Simulation summary

zinc-blende ZnS, interstitial indium diffusion, q=+1 by RPA+ on HSE06's orbitals (remark: this method missed its lab check) => migration energy for three-dimensional diffusion 0.29 eV
rutile tin dioxide, diffusion of tin-site scandium via tin vacancies, q=-5 by hybrid DFT (HSE06) (remark: r2SCAN's barrier changed by -0.33 eV from the smaller supercell to the larger, so it may not be converged in the cell's size; The guest and the vacancy have formal charges of one sign, so they may repel, and be kept together only by the definition; r2SCAN's value in the smaller cell, where this and the later corrections are taken, differs from the larger cell's by 0.34 eV; this method missed its lab check) => migration energy for three-dimensional diffusion 2.52 eV
aluminum nitride, interstitial ruthenium diffusion, q=+1, unpaired electrons: 1 by hybrid DFT (HSE06) (remark: r2SCAN's barrier changed by +0.38 eV from the smaller supercell to the larger, so it may not be converged in the cell's size; The lowest form's or the saddle's largest moves, in the smaller cell and then in HSE06, add up to over 0.8 Å, so HSE06's value is less sure) => E_mig within the (0 0 1) plane 1.63 eV
tungsten, interstitial oxygen diffusion by DFT (r2SCAN) => migration barrier in all three dimensions 0.14 eV
diamond-cubic carbon, interstitial hafnium diffusion, q=+1, unpaired electrons: 1 by DFT (r2SCAN) (remark: In r2SCAN a form with the displaced host atom further from the guest, or the host further rearranged, lies up to 1.2 eV below the lowest compact form) => migration barrier in all three dimensions 2.49 eV
scheelite-type BaMoO4 (space group I41/a), Ba migration by the vacancy mechanism, charge: 2, path: the easiest by r2SCAN on a learned potential's paths => E_mig 1.62 eV
TiO2, Si migration by the vacancy mechanism, anatase, on Ti's site, paired with a vacancy of Ti, charge -4 by DFT (r2SCAN) (remark: this method missed its lab check) => barrier height for migration in the [1 0 0] direction 2.23 eV
europium calcium oxyborate (space group Cm, #8), calcium vacancy (V(Ca)) diffusion, ion charge: 2, path: the easiest by r2SCAN on a learned potential's paths => E_mig 0.75 eV